r2SCAN on HSE06 geometries predicts that the beryllium–scandium complex (Be_Al–Sc_Al) in aluminium nitride (charge +1, spin 1, about C1 symmetry, nucleus: Al with 4 N at 1.87 to 1.90 Å, 1.89 Å from the atom with the most spin) has a quadrupole coupling constant CQ(²⁷Al) of 4.73 MHz and a local spin population from Voronoi analysis of -0.004 electrons.
PBEsol on HSE06 geometries predicts that the carbon–fluorine complex (C_O–F_O) in corundum (aluminum(III) oxide) (charge +1, spin 1, about C1 symmetry, nucleus: Al with 4 O at 1.80 to 1.91 Å, 1 F at 1.97 Å and 1 C at 2.09 Å, 2.09 Å from the atom with the most spin) (remark: the ground state is unsure) has a quadrupole coupling constant CQ(²⁷Al) of 9.79 MHz and a local spin population from Voronoi analysis of 0.072 electrons.